In$_2$Ca (P6$_3$/mmc, #194), -1.2% equibiaxial strain in (0001) by r2SCAN meta-GGA => density of states within about 0.2 eV of the Fermi energy 0.116 states/eV per atom, E(ε) − E(0) 3.351 meV per atom, ⟨σ$_∥$⟩ (tension positive) -1.632 GPa
PbSnGeSiO$_8$ (P2, #3) by DFT (PBE) => mean atomic volume 10.9 Å^3/atom
Al2Te3 (R3) by GLLB-SC => average electron effective mass 0.31 m0
Ga$_4$Fe (Im$\bar{3}$m, #229) by DFT (PBEsol) (remark: doubtful) => formation energy from the elements -0.16 eV/atom
SiCO$_4$ (C2, #5), P = 2.5 GPa by DFT (PBEsol) => longest O–X distance (X = first-shell neighbor) 1.614 Å, relative change in volume ΔV/V$_0$ -8.807 %
B2 CoFe by PET-OMat-S (machine-learned potential) => modulus of rigidity (Hill average) 78.68 GPa, Hill-averaged Young's modulus 205.8 GPa, elastic modulus C$_{11}$ 232.5 GPa, elastic modulus C$_{12}$ 151.7 GPa, elastic modulus C$_{44}$ 122.6 GPa, ν (Hill average) 0.308
Co$_2$Nb (Fd$\bar{3}$m, #227) by PET-OMat-S (machine-learned potential) => B$_0$ 202 GPa
CrMg$_6$LiO$_8$ (P4/mmm, #123) by DFT (PBE) => mean atomic volume 9.4 Å^3/atom
TiZr$_2$GeO$_8$ (Cm, #8) by DFT-LDA => average electron effective mass 1.96 m0
Al$_2$S$_2$Se (P$\bar{3}$m1, #164) by PBE+D3(BJ) => cell length a 3.646 Å, cell length c 9.550 Å, theoretical density 2.976 g/cm^3, mean nearest-neighbour distance 2.267 Å
GaAlAs2 (P3m1) by GW (G₀W₀@PBE) => theoretical band gap E$_g$ 1.31 eV
Pb$_3$Si$_5$ (Pmm2, #25) by DFT (PBEsol) => lowest optical-branch frequency at the BZ center (negative for an imaginary mode) 12.96 cm-1
Na$_3$OCl (Pm$\bar{3}$m, #221), +2% equibiaxial strain in (001) by DFT-LDA => static ε$_r$ 18.9
HfZrO4 (I41/a) by DFT (PBEsol) => theoretical band gap E$_g$ 4.28 eV
Pr2CdTiO6 (Fm-3m) by HSE06 hybrid DFT => largest single-site spin moment (m$_{max}$) 1.982 μ_B
SbBN$_2$ (R32, #155), P = 12 GPa by DFT-LDA => mean atomic volume 12.5 Å^3/atom